* K₂NaPu₃O₁₂ (R3̄m, #166): r²SCAN me* 2.40 mₑ
* ordered Rb₀.₅K₁.₅SO₄ (P3̄m1, #164): r²SCAN me* 0.66 mₑ
* Y₃GaSe₆ (Cmc2₁, #36): r2SCAN+rVV10 me* 0.78 mₑ
* Ca₂SI₂ (R3̄m, #166): r2SCAN+rVV10 me* 0.81 mₑ
* Ba3As2P4O16 (C2/c): r²SCAN me* 8.90 mₑ
* Ba3NiTa2O9 (P-3m1): r2SCAN+U me* 1.20 mₑ
* Tl₂Ba₂O₅ (Pnma, #62): r²SCAN me* 1.10 mₑ
* C16H13NO3S (P-1): r2SCAN+rVV10 me* 14.00 mₑ
* K₃PrTb₂Te₆ (C2/m, #12): r2SCAN+rVV10 me* 0.48 mₑ
* CsZnPdF₆ (Imma, #74): r²SCAN me* 6.90 mₑ
* ScIn2CrO6 (R3): r2SCAN+U me* 0.41 mₑ
* PbCuF₅ (C2/c, #15): r²SCAN me* 2.40 mₑ